DFT results

When a (11-2)-oriented monoclinic Sr$_{2}$SiS$_{4}$ surface in P2$_{1}$/m is calculated with r²SCAN+rVV10, the surface energy γ is 0.58 J/m².

We ran r²SCAN+rVV10 on K2NiF4-type K$_{2}$ZnF$_{4}$ and found that its magnetic moment is 0.00 μ_B/atom.

When monoclinic LiSr$_{2}$Ge$_{2}$ in C2/m is calculated with r2SCAN meta-GGA, the mass density is 4.11 g cm⁻³, the E$_{compound}$ − E$_{competing}$ phases is 26 meV per atom, the energy of cohesion is 3.19 eV atom⁻¹ and the total density of states (TDOS) at E$_{F}$ is 0.49 per eV per atom.

When Mn2Ni in I4/mmm is calculated with r²SCAN+rVV10, the maximum on-site magnetic moment is 3.69 μ_B, the saturation magnetization is 0.00 T, the unsigned degree of spin polarisation at E$_{F}$ is 0.00 % and the energy advantage of parallel spin alignment over the best alternative arrangement is -141 meV per magnetic atom.

When a (11-3)-oriented monoclinic Y$_{2}$MnFeO$_{6}$ surface in P2$_{1}$/c is calculated with r²SCAN+U (remark: with the H2O split), the adsorption energy E$_{ads}$ of H$_{2}$O on a surface metal or metalloid cation is -1.54 eV and the H$_{2}$O adsorption energy minus NH$_{3}$ adsorption energy on a metal/metalloid cation is -0.37 eV.

When a (201)-oriented cubic PdSi surface in P2$_{1}$3 is calculated with r2SCAN meta-GGA, the electron work function is 4.71 eV.

When the (0001) surface of Ti6GaGe in P-6m2 is calculated with RPBE (remark: on the Ti3Ga side of (0001), with the saddle 0.28 eV below the gas), the RPBE energy barrier for dissociative chemisorption of H$_{2}$O(g) is 0.00 eV.

We ran r2SCAN meta-GGA on hexagonal SrCuSb in P6$_{3}$/mmc and found that its mass density is 5.79 g cm⁻³, its E$_{compound}$ − E$_{competing}$ phases is -55 meV per atom and its energy of cohesion is 3.58 eV atom⁻¹.